| Compound | Symmetry | System | Method | Remark | Minimum direct band gap E_g (G0W0 on r2SCAN) [eV] | r2SCAN-based G0W0 direct–fundamental gap difference [eV] |
|---|---|---|---|---|---|---|
| LiAg3I4 | P-43m | start: r²SCAN | G0W0 from r2SCAN | - | 3.52 | 0.00 |
| BeAl2SiP4 | Pc | start: r²SCAN | G0W0 from r2SCAN | - | 2.63 | 0.22 |
| cubic BiRhZr | F-43m | start: r²SCAN | G0W0 from r2SCAN | - | 1.64 | 0.22 |
| cubic Sr3PCl3 | Pm-3m | - | G0W0 from r2SCAN | - | 3.44 | 0.00 |
| orthorhombic Bi2InNaK2 | Ibam | start: r²SCAN | G0W0 from r2SCAN | - | 0.84 | 0.00 |
| hexagonal Al3BC | P63/mmc | - | G0W0 from r2SCAN | - | 2.39 | 1.31 |
| rhombohedral ZrLiNF2 | R3m | start: r²SCAN | G0W0 from r2SCAN | - | 5.98 | 0.51 |
| Li2ZnSiO4 | Pmn21 | start: r²SCAN | G0W0 from r2SCAN | - | 7.20 | 0.04 |
| NaInSe2 | R-3m | - | G0W0 from r2SCAN | - | 2.54 | 0.27 |
| orthorhombic PdK2S2 | Immm | - | G0W0 from r2SCAN | - | 3.01 | 0.51 |
| triclinic Tc6Li8O25 | P1 | - | G0W0 from r2SCAN | - | 4.14 | 0.00 |
| CaMgZnAs2 | P3m1 | start: r²SCAN | G0W0 from r2SCAN | - | 1.76 | 0.00 |
| orthorhombic Pt3Rb2S4 | Fmmm | start: r²SCAN | G0W0 from r2SCAN | - | 2.69 | 0.18 |
| trigonal lithium tetrafluoroborate | P3121 | - | G0W0 from r2SCAN | - | 14.42 | 0.03 |
| triclinic Bi2Si2O7 | P-1 | start: r²SCAN | G0W0 from r2SCAN | - | 5.73 | 0.08 |
| tetragonal Sc2Pr2BaO7 | P42/mnm | - | G0W0 from r2SCAN | 4f levels left out | 6.04 | 0.10 |
| tetragonal SnMgTl2Te4 | I-42m | start: r²SCAN | G0W0 from r2SCAN | - | 1.34 | 0.04 |
| monoclinic PdNa2P2 | P21/c | start: r²SCAN | G0W0 from r2SCAN | - | 1.26 | 0.68 |
| LuTaO4 | P21/c | - | G0W0 from r2SCAN | - | 5.67 | 0.00 |
| rhombohedral YRbS2 | R-3m | - | G0W0 from r2SCAN | - | 4.80 | 0.74 |
| monoclinic WTeSe | Pm | start: r²SCAN | G0W0 from r2SCAN | - | 1.62 | 0.29 |
| Be2BO2(BO3) | Ima2 | start: r²SCAN | G0W0 from r2SCAN | - | 9.27 | 0.31 |
| orthorhombic AlBeAsTe | Pca21 | start: r²SCAN | G0W0 from r2SCAN | - | 3.04 | 0.03 |
| triclinic PdSe2Br6 | P-1 | start: r²SCAN | G0W0 from r2SCAN | - | 2.50 | 0.06 |